{"compound": "freestanding ZrO2 membrane with (010) faces and 6 cation layers, derived from the polar oIII polymorph (Pca2_1)", "system": "polar axis [001], bare (2×1) slab, 2 Gd on Zr sites and 1 oxygen vacancy per 54 Å², dopants in the 2nd cation layer", "method": "LDA on r2SCAN+rVV10 geometries", "remark": "the same calculation in r2SCAN+rVV10 missed its lab check; the doped film is only metastable; the doped film is only metastable with the dopants in the middle; includes a rearrangement of a face with the dopants in the middle", "segregation energy from the film's middle (negative if favorable) [eV per Gd]": 0.233}